First-principles data

Within HSE06 ΔSCF on r2SCAN+rVV10 geometries, a C atom (in C7H18NSi, which has no bond to the surface; bonded to 3 H and Si; one of 3 alike) of reacted trimethyl(pyrrolidino)silane (turned into C7H18NSi (with H from the slab, with no bond to the surface)) on am-SiO2 with a surface OH concentration of 4.1 per nm² (areal coverage of 0.69 per square nanometer) (remark: not checked against measurements; one small patch, and a learned potential made the glass; the surface is metastable, as it has a lower form; other products may be lower) is found to have a core-level C 1s binding-energy shift (relative to C bonded to 3 H and Si in gaseous SiMe3(NC4H8)) of 0.92 eV.